DFT-HSE06 predicts that the (11-20) surface of RuSrGe3 in #194 (t_film = 6.1 Å) has a DOS near E_F (about ±0.4 eV) of 0.266 states/eV per atom.
TM predicts that Ga2Ni3W in #123 has a DOS near E_F (about ±0.4 eV) of 0.663 states/eV per atom.
DFT-HSE06 predicts that Ni3InSnS2 in R-3m has a DOS near E_F (about ±0.4 eV) of 0.276 states/eV per atom.
DFT-r2SCAN predicts that the point defect Mn_Mo (site 1 of 2) in GaMo2C in #160 (25% Mn substitution) has a DOS near E_F (about ±0.4 eV) of 0.451 states/eV per atom, a spin polarization ratio near the Fermi energy of -14.57 %, a total magnetic moment per cell of 2.067 Bohr magnetons and a highest spin magnetic moment among all atomic sites of 2.386 Bohr magnetons.
BEEF-vdW gives the point defect v_Ir⁰ (site 4 of 4) in Ir9Ta2Zr in #123 (24-atom simulation cell) a DOS near E_F (about ±0.4 eV) of 0.645 states/eV per atom.
DFT-HSE06 gives Pd2Au2Bi in P4/mbm a DOS near E_F (about ±0.4 eV) of 0.348 states/eV per atom.
DFT (LDA) gives the point defect Ge_Ga in GaIrSc in #62 (1/8 substitution) a DOS near E_F (about ±0.4 eV) of 0.524 states/eV per atom.
DFT-HSE06 predicts that the point defect v_Sc⁰ (11-fold site) in Ni2RhSc4 in #166 (28-atom simulation cell) has a DOS near E_F (about ±0.4 eV) of 0.511 states/eV per atom.
r²SCAN+D3(BJ) gives the point defect Gd_Nb in 2H-niobium disulfide (1/8 substitution) a DOS near E_F (about ±0.4 eV) of 0.416 states/eV per atom, a spin polarization ratio near the Fermi energy of 14.93 % and a highest spin magnetic moment among all atomic sites of 6.775 Bohr magnetons.
DFT (LDA) gives B1 titanium carbide a DOS near E_F (about ±0.4 eV) of 0.165 states/eV per atom.
DFT-HSE06 gives Al3Au4Sr2Ge in #115 a DOS near E_F (about ±0.4 eV) of 0.348 states/eV per atom.
r²SCAN+D4 predicts that GaInNAs in #8 has a DOS near E_F (about ±0.4 eV) of 0.106 states/eV per atom.
DFT-r2SCAN predicts that Mo2Ti2N3 in #139 has a DOS near E_F (about ±0.4 eV) of 0.400 states/eV per atom.
rVV10 gives the point defect Zr_Nb in 1T-niobium ditelluride (1/9 substitution) a DOS near E_F (about ±0.4 eV) of 0.645 states/eV per atom.
DFT-PBEsol gives the point defect v_O⁰ (3-fold site) in TbC3O6H3 in #160 (26-atom simulation cell) a DOS near E_F (about ±0.4 eV) of 0.472 states/eV per atom, a spin polarization ratio near the Fermi energy of -96.75 %, a total magnetic moment per cell of 12 Bohr magnetons and a highest spin magnetic moment among all atomic sites of 5.849 Bohr magnetons.
N12 predicts that the point defect Pd_Hf in dihafnium silicide (Hf2Si) in #140 (1/16 substitution) has a DOS near E_F (about ±0.4 eV) of 0.586 states/eV per atom.